Formula; Space group; Theory; Result
Zn2SnSe3S; Cm; HSE06 hybrid DFT; "mean interatomic distance between selenium and its 3 nearest neighbouring atoms 2.499 Å; mean interatomic distance between sulfur and its 3 nearest neighbouring atoms 2.383 Å"
AuGaSeS; C2; r2SCAN meta-GGA; "mean interatomic distance between selenium and its 3 nearest neighbouring atoms 2.468 Å; mean interatomic distance between sulfur and its 3 nearest neighbouring atoms 2.341 Å"
HfSnPtSeS5; P1; r²SCAN+rVV10; mean interatomic distance between selenium and its 3 nearest neighbouring atoms 2.638 Å
ordered WTe1.25Se0.75; Cm; r²SCAN+rVV10; "mean interatomic distance between selenium and its 3 nearest neighbouring atoms 2.542 Å; mean interatomic distance between tellurium and its 3 nearest neighbouring atoms 2.718 Å"
Cs2Ag2HfSe2S2; C2; HSE06 hybrid DFT; "mean interatomic distance between selenium and its 3 nearest neighbouring atoms 2.657 Å; mean interatomic distance between sulfur and its 3 nearest neighbouring atoms 2.541 Å"
Te2SeSO8; Cm; HSE06 hybrid DFT; mean interatomic distance between selenium and its 3 nearest neighbouring atoms 1.700 Å
HgIn2TeSe3; Cm; HSE06 hybrid DFT; "mean interatomic distance between selenium and its 3 nearest neighbouring atoms 2.642 Å; mean interatomic distance between tellurium and its 3 nearest neighbouring atoms 2.800 Å"
ordered SnS1.5Te0.25Se0.25; Pm; r²SCAN+D3(BJ); "mean interatomic distance between selenium and its 3 nearest neighbouring atoms 2.685 Å; mean interatomic distance between tellurium and its 3 nearest neighbouring atoms 2.858 Å"
KCd2InTeSe3; Cm; r2SCAN meta-GGA; "mean interatomic distance between selenium and its 3 nearest neighbouring atoms 2.660 Å; mean interatomic distance between tellurium and its 3 nearest neighbouring atoms 2.862 Å"